monoclinic CaRhGe2 (C2/m), Ru replacing Rh, 1-in-8 replacement / DFT-r2SCAN / substitution energy E_sub 0.97 eV
zinc-blende cadmium selenide, (110) slab, 10.8 Å slab / PET-OMat-S (machine-learned potential) / specific surface energy 0.27 J/m2
monoclinic KBa2BiO (P2/m), S replacing O, 1-in-6 replacement / SevenNet-l3i5 (machine-learned potential) / substitution energy E_sub 1.57 eV
rhombohedral Sr2Rh3Pt (R-3m), neutral Rh vacancy, pure-element reservoirs, 24-atom supercell / PET-OMAD-S (machine-learned potential) / defect formation enthalpy ΔH_f 1.20 eV
rhombohedral Sc3S2 (R-3m) / DFT-HSE06 / DOS within ~0.4 eV of E_F 0.595 states/eV per atom
monoclinic In3Al3Se2Te4 (Cm) / PET-MAD-S 1.6 (machine-learned potential) (remark: doubtful: it includes the strain energy of another functional's geometry) / enthalpy of formation -0.54 eV per atom
tetragonal Hf4NbN4 (I4/m), (001) slab, 6.8 Å slab / DFT-r2SCAN / E_vac − E_F 2.99 eV
tetragonal Sr2Ca2In2N (I41/amd), (110) slab, 9.1 Å slab / DFT-PBEsol / E_vac − E_F 2.61 eV
hexagonal ordered Zr2CTe0.5Se0.5 (P-6m2), Hf replacing Zr (site 1 of 2), 1-in-16 replacement / DFT-HSE06 / substitution energy E_sub 0.20 eV
tetragonal Sc2NiGa (P4/mmm), (110) slab, 4.5 Å slab / PET-OMat-S (machine-learned potential) / specific surface energy 1.15 J/m2
Hf4IrPd (P4/mcc), Au substituting for Pd, 1 in 4 / TM / DOS within ~0.4 eV of E_F 1.111 states/eV per atom
palmierite-type strontium orthovanadate, As replacing O (2-fold site), 1-in-16 replacement / DFT-r2SCAN / total spin magnetic moment of the cell 1 μB / largest on-site spin moment 0.362 μB
monoclinic Li3SbNi2O6 (C2/m) / HISS / calculated band gap 5.58 eV
V2MnNi3Ga2 (Pn-3m) / DFT-r2SCAN (remark: doubtful: a missing or small moment may come from starting with too little spin, or none) / enthalpy of formation -0.26 eV per atom
tetragonal Fe2CoPt2Ni (P4mm), (110) slab, 3.7 Å slab / DFT-HSE06 (remark: doubtful: it includes the strain energy of another functional's geometry) / specific surface energy 1.88 J/m2
Zr2Ta3Ge4 (P21/c), (010) surface, 6.9 Å film / PET-OMAD-S (machine-learned potential) / specific surface energy 2.25 J/m2